Calculations on the In4BiTe2 (101) surface (I4_1/amd) with r2SCAN+rVV10 yield a work function of 4.20 eV.